Computed values

GaPt<sub>6</sub>W [P4/mmm, tetragonal] | MS2 | volume 14.8 Å³ per atom
BiSF [Pnma, orthorhombic] | HSE06+D3(BJ) (remark: doubtful: it includes the strain energy of another functional's geometry) | formation energy -1.38 eV per atom
RhRuHf<sub>4</sub> [P4/mmm, tetragonal] | HSE06 (remark: doubtful: it includes the strain energy of another functional's geometry) | formation energy -0.67 eV per atom
cubic Heusler Mn<sub>3</sub>Ge [Fm-3m, cubic] | r2SCAN | density of states within about 0.2 eV of the Fermi level 0.540 states/eV per atom | mean Fermi velocity 3.092 10⁵ m/s | spin polarisation near the Fermi level 46.08 % | largest spin moment on one atom 3.306 μB; vs measured: Mn3Ge (hexagonal, P63/mmc): ordered moment = 2 μB (for Mn, neutron diffraction)